Simulation summary

r²SCAN+rVV10 predicts that Fe(Ta) in SnTa₂O₆ in C2/c (1 in 8) (remark: doubtful: it includes the strain energy of another functional's geometry) has a substitution energy of 7.58 eV.
MS-B86bl gives Mn(Nb) (site 1 of 2) in Ni₅Nb₃Sb₅ in P1 (1 in 6) (remark: doubtful: it includes the strain energy of another functional's geometry) a substitution energy of 1.34 eV.
PBEsol gives Ge substituting for As (site 1 of 5) in In7As5Sb2 in Cm (1 in 15) a substitution energy of 1.00 eV.
r2SCAN predicts that Li(Ga) in GaMg₂Ca₃ in C2/m (1 in 6) has a substitution energy of 0.93 eV.
r2SCAN gives N substituting for O (next to 2 Mn and 1 W) in Mn2HfWO8 in Cmmm (1 in 16) (remark: not the ground state; doubtful: it includes the strain energy of another functional's geometry) a substitution energy of 3.81 eV.
WC gives Lu(Ca) in ilmenite-type SnCaO₃ (1 in 8) (remark: doubtful: it includes the strain energy of another functional's geometry) a substitution energy of -0.18 eV.
PBEsol gives Ti(Sn) in A15 SnMo₃ (1 in 8) a substitution energy of -0.38 eV.
r²SCAN+rVV10 predicts that Pt(Rh) in RhIrY₂ in P4/mmm (1 in 8) has a substitution energy of -0.76 eV.
r²SCAN+rVV10 gives Si(S) in GaS in R-3m (1 in 14) a substitution energy of 3.55 eV.
LDA predicts that Ga substituting for In (site 1 of 6) in In3P2Sb in Cm (1 in 18) (remark: doubtful: it includes the strain energy of another functional's geometry) has a substitution energy of -0.01 eV.
HSE06 gives Ag(Cu) in BiCuBa in P-6m2 (1 in 8) a substitution energy of -0.12 eV.
SevenNet-0 (machine-learned potential) predicts that Si(Al) in AlLiRb₂F₆ in P-3m1 (1 in 6) has a substitution energy of 1.94 eV.
r²SCAN+rVV10 predicts that Li(Pd) (site 3 of 7) in Cu₃Pd₁₃ in Amm2 (1 in 26) (remark: doubtful: it includes the strain energy of another functional's geometry) has a substitution energy of -0.91 eV.
PET-MAD-S 1.6 (machine-learned potential) predicts that Sn(In) in Al₅InN₅As in P3m1 (1 in 4) has a substitution energy of 1.41 eV.
r2SCAN predicts that P(O) (next to 1 Zn) in ZnSr₂O₃ in Immm (1 in 15) has a substitution energy of 5.46 eV.
PBEsol predicts that Br substituting for O in Sn2OF5 in C2/m (1 in 4) has a substitution energy of 3.87 eV.
PBEsol gives Mg(Ti) (site 1 of 2) in AlGaCo₂Ir₂Ti₂ in P-4m2 (1 in 8) a substitution energy of 1.06 eV.
HSE06 predicts that P(C) (6-fold site) in CsC in Pnma (1 in 16) has a substitution energy of 0.38 eV.
HSE06 predicts that Mo(Ti) (13-fold site) in In₂Ti₄C in I4₁/amd (1 in 16) has a substitution energy of 0.87 eV.
r²SCAN+D3(BJ) gives O(N) (next to 2 Al and 2 Ga) in Al₂Ga₂NP₃ in Pm (1 in 4) a substitution energy of -1.54 eV.
SevenNet-l3i5 (machine-learned potential) gives Si(Ga) in AlGa₄Ir in I4/mcm (1 in 16) a substitution energy of 0.26 eV.
PET-OMat-S (machine-learned potential) gives Ta substituting for W in WH in P-3m1 (1 in 18) a substitution energy of -0.43 eV.
PET-OMat-S (machine-learned potential) predicts that Mn substituting for Pt in PtPd2Al in I4/mcm (1 in 8) has a substitution energy of 0.39 eV.
r2SCAN gives Sb(Te) (site 2 of 3) in Hf₂STe₃ in Pm (1 in 12) (remark: doubtful: it includes the strain energy of another functional's geometry) a substitution energy of 1.71 eV.